Calculated properties

AgHfGe2 (#129)
functional: GGA-PBEsol
volume: 17.3 Å³/atom

SnAl2ZnO6 (#146), R3 chemical order, 46% hetero-pairs
functional: HSE
volume: 9.9 Å³/atom